First-principles data

HSE06-D3//r2SCAN+rVV10 predicts that O3 adsorbed on bare bixbyite-structured Y2O3(111) (molecular adsorption, coverage 0.52 nm⁻²) (remark: the gap nearly closes, so it's sensitive to the cell and method) has a ΔE_ads (negative means binding) of -1.76 eV.

HSE06 hybrid DFT gives tetragonal (P42/nmc) HfO2 with Te on 6.25% of the cation sites (stress-free, one quasi-random Hf30Te2O64 cell) (remark: the same calculation in r2SCAN+rVV10 missed its lab check; the tetragonal cell is distorted, and is tetragonal only on average) a one third of the trace of the static dielectric tensor at fixed strain of 36.0, a lowest principal static κ at fixed strain of 21.5, a second-largest principal static permittivity at constant strain of 38.4 and a highest principal static relative permittivity at constant strain of 48.2.

r2SCAN meta-GGA predicts that an O atom (neighbours Ga at 1.90 Å (which has 4 O), Ga at 2.06 Å (5 O), In at 2.17 Å (5 O), In at 2.27 Å (5 O); 3.26 Å from the defect) at an O vacancy (charge +2; the missing O was bonded to 1 In, 1 Ga and 2 Zn; nearest metals Zn at 2.1 Å, Zn at 2.2 Å, Ga at 2.2 Å, In at 2.3 Å and Ga at 2.9 Å) in amorphous InGaZnO4 quenched at 3 K/ps (remark: such values missed their lab check; a learned potential made the glass; the sign means little, as η is near 1) has a ¹⁷O quadrupole coupling constant (C_Q) of 1.64 MHz and a quadrupolar asymmetry parameter η_Q of 0.83.

ωB97X-D3(BJ) predicts that an intermediate of the gas-phase oxidative addition Cu(hfac) + Si2H6 → Cu(SiH3)2(hfac) (singlet, with both the old and the new bonds; hfac: hexafluoroacetylacetonate) has an internuclear distance R(Si-Si) of the bond that undergoes scission of 2.34 Å, a Mayer bond order of the Si-Si bond cleaved in the reaction of 0.85, a bond distance d_Cu–Si of the shorter bond created by the reaction of 2.43 Å, a MBO of the shorter Cu–Si bond formed by the reaction of 0.38, a r(Cu–Si) for the longer of the bonds formed in the reaction of 2.44 Å and a bond order from Mayer analysis of the longer Cu–Si bond formed on going from reactants to products of 0.38.

PBEsol ΔSCF on r2SCAN+rVV10 geometries predicts that a C atom (bonded to 3 H and C; C-C 1.53 Å; one of 2 alike) of intact adsorbed AlEt3 on clean CoSi2(111) surface with Si–Co–Si trilayer termination (0.91 nm⁻² coverage) (remark: its lab check passed, but had no case like this; at best metastable, as a reacted form is lower) has a C 1s binding energy (referenced to the Fermi level, calibrated to one measured line) of 283.99 eV.

transition-state theory on ωB97M-V//r2SCAN+rVV10 predicts that tris(tert-butoxy)(hydroxy)silane adsorbed on methyl-functionalized amorphous SiO2 (model of SiOCH) with 2.8 Si-CH3/nm² and 1.4 OH/nm² (1.45 nm² supercell) (remark: not checked against measurements; one patch of a glass that a learned potential made; the slab may have a lower form) has an Arrhenius parameter E_a of molecular desorption at 250 °C of 1.04 eV, a lg(k_des/s⁻¹), molecular desorption, T = 150 °C of 7.5, a lg(k_des/s⁻¹), molecular desorption, T = 250 °C of 9.9, a lg(k_des/s⁻¹), molecular desorption, T = 350 °C of 11.5 and a lg(k_des/s⁻¹), molecular desorption, T = 450 °C of 12.6.

HSE06 + Boltzmann transport with a constant relaxation time gives TaIr (space group Pmma) (r2SCAN structure, axes b < c < a) (remark: the same calculation in r2SCAN missed its lab check on Hall coefficients for a constant mean free path; a component's sign depends on the scattering that is assumed) a normal Hall coefficient at 295 K (low field along a, negative for n-type conduction) of 0.609 ×10⁻¹⁰ m³/C, an initial slope dρ_H/dB of the ordinary Hall resistivity for B ∥ b at 295 K (negative if electron-like) of 0.808 ×10⁻¹⁰ m³/C, a weak-field ordinary Hall constant at 295 K for a c-axis field (positive if hole-like) of 0.866 ×10⁻¹⁰ m³/C and an ordinary Hall effect (OHE) coefficient averaged over orientations at 295 K (weak field, negative for electrons) of 0.761 ×10⁻¹⁰ m³/C.

ωB97M-V//ωB97X-D3(BJ) predicts that dissociative electron ionisation of an isolated IrCl(PF3) molecule into IrCl⁺, neutral PF3 and 2 outgoing electrons (remark: not checked against measurements) has a thermochemical reaction threshold ΔE(0 K) of 11.27 eV.

B2GP-PLYP-D3(BJ)//ωB97X-D3(BJ) predicts that gaseous RuCpH (name: (cyclopentadienyl)hydridoruthenium) (remark: not checked against measurements; a ground state's spin is unsure; spin-contaminated) has an AEA of 0.48 eV and an anion VDE of 0.70 eV.

r2SCAN meta-GGA predicts that self-trapped holes (a peroxide at charge +2) in amorphous In-Ga-Zn oxide (In:Ga:Zn = 2:3:1) (on atoms within a few Å of an O site at the top of the valence band, originally bonded to Ga at 1.86 Å, Zn at 1.88 Å, In at 2.06 Å) (remark: a learned potential made the glass; not checked against measurements, and a related check on crystals missed; one site in one model; includes a lasting rearrangement of the glass; the holes would rather be in the valence band) has a trap depth E_c − E_t (2+/0) of 1.75 eV and a trap level E_t − E_v (2+/0) of -0.21 eV.

r2SCAN-D4//PBE0-D3(BJ) gives the gas-phase reaction Cu(nacnac) → Cu + nacnac (nacnac: N,N'-dimethyl-2,4-pentanediiminato) (remark: not checked against measurements) a reaction enthalpy for bond cleavage at 298 K of 364.0 kJ mol⁻¹.

HSE06 (relaxed in HSE06) gives Cl-doped amorphous Ga-Zn-O (one Cl_O, Ga:Zn = 1:1) (at an O site with original bond lengths of 1.83 and 1.88 Å (Ga–O) and 1.99 Å (Zn–O), E_F at the CBM, relative to ½Cl2 and ½O2) (remark: a learned potential made the glass; not checked against measurements; one site in one model) an E_f (q = -1) of 2.76 eV.

optB88-vdW//rev-vdW-DF2 predicts that the decomposition of surface-bound NH3 to surface-bound NH2 and H on Mo(110) with 6.2 coadsorbed Br atoms per nm² (surface cell area 1.12 nm²) (remark: the same calculation in rev-vdW-DF2 missed its lab check on clean surfaces' barriers) has a barrier height from the adsorbed reactant to the transition state of 1.08 eV, a reverse reaction barrier with respect to separately adsorbed products of 1.64 eV and a difference in gas-referenced transition-state energy between the covered and clean surfaces (covered − clean) of 0.22 eV.

rev-vdW-DF2 gives the surface step CH2C(CH)CH2* + O* → CH2C(C)CH2* + OH* on the (10-15) face of ruthenium (remark: this method missed its lab check) an activation barrier with respect to the separately adsorbed reactants of 1.56 eV.

B2GP-PLYP-D3(BJ)//ωB97X-D3(BJ) predicts that the electron-induced dipolar dissociation of gaseous SnH2Cl into H⁻ and rearranged SnHCl⁺ (remark: not checked against measurements) has a thermochemical reaction threshold ΔE(0 K) of 9.43 eV.

r2SCAN+rVV10 predicts that Pca21-phase Hf0.5Zr0.5O2 with tin on 6.25% of its cation sites and charge-uncompensated vacancies on 3.12% of its O sites (cell and ions relaxed to zero stress, single Hf15Zr15Sn2O62 SQS cell, single-domain state, 1 along the long axis, 3 along P measured from the fluorite phase) (remark: not checked against measurements) has a stiffness coefficient C11 of 345 GPa, a stiffness coefficient C22 of 353 GPa, a stiffness coefficient C33 of 356 GPa, a stiffness coefficient C23 of 117 GPa, a stiffness coefficient C13 of 98 GPa and a stiffness coefficient C12 of 122 GPa.